Simulation summary

Q: What does PW91 give for rhombohedral Ge1 Si1 in R-3m, rhombohedral?
A: The volume is 22.1 Å³ per atom.

Task: estimate the PBE+D3(BJ) result for trigonal Ga4 Se1 Te3 in P3m1, trigonal ((0001) biaxial strain, ε = +0.75%).
Answer: lattice constant a 4.037 Å, lattice constant c 16.39 Å, density 5.317 g/cm³, mean distance to the nearest neighbour 2.545 Å, shortest distance from Te to its first shell of neighbours 2.666 Å and longest distance from Te to its first shell of neighbours 2.670 Å

Q: What does GFN1-xTB (tight binding) give for monoclinic B3 N2 P1 in Cm, monoclinic (-2.4% axial strain in the [010] direction)?
A: The volume is 7.7 Å³ per atom.

Q: What does MEAM (force field) give for trigonal Mn-Fe-Co-Ni compound MnFeCo4Ni2 in P3m1, trigonal ((0001) biaxial strain, ε = -2%)?
A: The energy relative to the unstrained cell is 10.57 meV/atom and the mean in-plane stress, positive in tension is -7.856 GPa.